First-principles data

r2SCAN+rVV10 run on high quartz (SiO2), (0001) plane strained biaxially by -1.6% (remark: doubtful) finished: mh* (harmonic average over directions) = 2.207 m_0
PBEsol run on ZrSiC2 (P63mc, no. 186) finished: mh* (harmonic average over directions) = 0.682 m_0
PBE run on InAlO3 (R3c, no. 161), (0001) plane strained biaxially by +1% (remark: doubtful) finished: mh* (harmonic average over directions) = 3.237 m_0
optB88-vdW run on In2Ga2SSe3 (P3m1, no. 156) finished: mh* (harmonic average over directions) = 0.122 m_0
r2SCAN run on MgCd4ZnS6 (P3m1, no. 156), (10-10) plane strained biaxially by -2.4% finished: mh* (harmonic average over directions) = 0.545 m_0, E_strain = 7.968 meV/atom, mean in-plane stress (negative in compression) = -2.103 GPa
RPBE run on CuIn5S4Se4 (Cmm2, no. 35) (remark: doubtful: the gap is so narrow that the bands may be inverted) finished: mh* (harmonic average over directions) = 1.327 m_0
PBEsol run on Cs2Pb2Br3I3 (Cmmm, no. 65), (010) plane strained biaxially by +0.75% finished: mh* (harmonic average over directions) = 0.156 m_0, E_strain = 0.756 meV/atom, mean in-plane stress (negative in compression) = 0.352 GPa
LDA run on CdS (P3m1, no. 156) finished: mh* (harmonic average over directions) = 0.231 m_0; vs observed: CdS (P63mc): hole mass 0.8 m_e (300 K)
TPSS run on GaAlB2N4 (Cm) finished: mh* (harmonic average over directions) = 0.673 m_0
LDA run on Na2Li2SeTe (P4mm, no. 99) (remark: doubtful) finished: mh* (harmonic average over directions) = 0.635 m_0
RPBE run on KLaHf2O6 (Amm2, no. 38) finished: mh* (harmonic average over directions) = 1.429 m_0
r2SCAN+rVV10 run on rock salt CsF finished: mh* (harmonic average over directions) = 1.839 m_0